Calculated properties

Mo<sub>3</sub>Ga<sub>3</sub>Si<sub>2</sub>As(131) surface [C2, monoclinic]
functional: r²SCAN+rVV10
surface energy γ: 2.04 J m⁻²

Pd2AuIn [I4/mmm], (100) surface
functional: r2SCAN
work function φ: 4.55 eV